Calculated properties

Formula & Symmetry & Case & Functional & Density of states at the Fermi level [per eV per atom] \\
\hline
NbNi₂Ti & Pm, #6 & spin polarisation off & r2SCAN & 0.851 \\
N₆SiW₃ & P31m, #157 & - & r2SCAN & 0.02 \\